DFT results

1. NiPd2Te6 (No. 162), (10-10)-oriented surface, thickness t = 11.9 Å: r2SCAN meta-GGA calculated band-gap energy 0.0 eV
2. TaMoSe4 (C2/m): r2SCAN+D3(BJ) a-axis length 26.36 Å, b-axis lattice constant 3.385 Å, lattice constant c 5.871 Å, ρ 7.707 g/cm3, nearest-neighbor distance averaged over all atoms 2.550 Å, lattice parameter β (conventional cell) 102.7 deg
3. WNbTa2C4 (No. 160), (11-20)-oriented surface, thickness t = 4.7 Å: r2SCAN meta-GGA electronic density of states near the Fermi level (within about 0.2 eV) 0.517 states/eV per atom
4. Ga4YLa3 (No. 123), neutral V_La defect (14-fold site), 32-atom supercell, elemental reference states: DFT (PBEsol) defect formation energy 2.4 eV
5. In5Y4Sr (No. 123), (110)-oriented surface, thickness t = 10.6 Å: HSE12s calculated band-gap energy 0.0 eV
6. AgCo3 (No. 59): HSE12 V/N 14 Å^3/atom
7. Pd3ZrSc2 (No. 123), (110)-oriented surface, thickness t = 9.1 Å: DFT (PBEsol) γ_surf 1.4 J m-2
8. RbCdInIBr5 (P1): HSE06 hybrid DFT V/N 39 Å^3/atom
9. CuNiLa2O6, (11-20) thin film, roughly 11 angstroms thick: r2SCAN meta-GGA work function 5.8 eV
10. SnAuMg2 (No. 123), (110)-oriented surface, thickness t = 13.8 Å: MS-B86bl work function 3.8 eV
11. Cs2PtF4Cl2 (I4/mmm), Rb substituting for Cs, 1 in 8: HSE06 hybrid DFT calculated largest energy gap near the Fermi level 3.515 eV, calculated energy separation between the highest filled and lowest empty states 3.515 eV
12. Ga3ZnPt4La2 (No. 115), neutral Pt_Ga defect (5-fold site), 30-atom supercell, elemental reference states: r2SCAN meta-GGA defect formation energy 0.5 eV
13. CuIrBa2 (No. 160): HSE06 hybrid DFT electronic density of states near the Fermi level (within about 0.4 eV) 0.537 states/eV per atom
14. L11 CuPt (No. 166), Ti_Cu defect, substitution level 1/16: r2SCAN meta-GGA a-axis length 2.730 Å, lattice constant c 12.75 Å, doped-site bond distance d_avg, averaged over the 12 nearest neighbours 2.706 Å, volume change per atom 0.759 %
15. Bi3FeBa4O12 (No. 229), neutral V_O defect (next to 2 Bi), 40 atoms/cell: r2SCAN meta-GGA electronic density of states near the Fermi level (within about 0.4 eV) 0.083 states/eV per atom, max. atomic spin moment ms 3.773 Bohr magnetons
16. K2YO6I (Fm-3m): r2SCAN meta-GGA (remark: doubtful) reciprocal of the direction-averaged inverse hole effective mass 1.826 m₀
17. MgGeN2 (No. 122): HSE06 hybrid DFT (remark: doubtful) formation enthalpy -0.6 eV per atom
18. L12 Co3Ta, Au_Ta defect, substitution level 1/8: DFT (PBEsol) electronic density of states near the Fermi level (within about 0.4 eV) 1.162 states/eV per atom, spin polarization ratio near the Fermi energy -35.62 %, net μ_spin per cell 15.96 Bohr magnetons, max. atomic spin moment ms 0.896 Bohr magnetons
19. WAl3 (Fmmm): HSE06 hybrid DFT V/N 15 Å^3/atom
20. CuAuSi (No. 216): DFT (PBEsol) C44 37.93 GPa, ν_VRH 0.395, longitudinal sound speed in the polycrystalline material 4.194 km s⁻¹, polycrystalline shear wave velocity 1.748 km s⁻¹, θD from the mean sound velocity 235.9 K
21. ZrSrSb2O8 (No. 65): DFT (PBEsol) orientationally averaged electronic relative permittivity εr,∞ 4.589, direction-averaged n(0) 2.142
22. AlFeCrHf (No. 216), Ni_Fe defect, substitution level 1/8: r2SCAN meta-GGA (remark: doubtful) ΔE_sub -0.3 eV
23. Ti2Si3 (No. 194), W_Ti defect, substitution level 1/16: mBEEF electronic density of states near the Fermi level (within about 0.4 eV) 0.518 states/eV per atom
24. In4Rh2IrBa (No. 166), (10-10)-oriented surface, thickness t = 6.5 Å: DFT-LDA calculated band-gap energy 0.0 eV